rhombohedral RbInS2 (rubidium indium sulfide) (R-3m) was studied in PBEsol, where its enthalpy of formation equals -0.91 eV atom⁻¹.

trigonal MgZnSe2 (magnesium zinc selenide) (P3m1) was studied in PBEsol+D3, where its electron effective mass equals 0.14 m_e.

Within PBEsol+DMFT, hexagonal Ti2TeSe (P-6m2) is found to have a largest screened d-shell local moment in the paramagnetic phase of 0.302 μB, a largest instantaneous d-shell magnetic moment of 1.716 μB and an effective mass enhancement of 1.390.

orthorhombic intermetallic Ca2CoZn2 (Immm) was studied in PBEsol+DMFT, where its largest screened d-shell local moment in the paramagnetic phase equals 0.318 μB, its largest instantaneous d-shell magnetic moment equals 1.328 μB and its effective mass enhancement equals 1.371.